DFT results

With r²SCAN + T-matrix, we obtain for interstitial Al in MgO [Fm-3m] (charge +1) (remark: not checked against measurements; the defect's scattering is probably a little low; a charged defect's resonance can depend on the cell's size) a lowest resonant phonon-scattering frequency (sharp or broad, from the scattering phase shifts) of 3.8 THz.